GGA-PBEsol predicts that barium orthovanadate (Ba3V2O8) in R-3m, #166 ([1-100] axis strained uniaxially by +0.5%) has a median optical transition energy of 7.424 eV, a strain-induced change in total energy of 0.057 meV atom⁻¹ and a uniaxial tensile stress (negative in compression) of 0.386 GPa.
HSE06+BSE gives NaHTe in P4/nmm a median optical transition energy of 5.100 eV.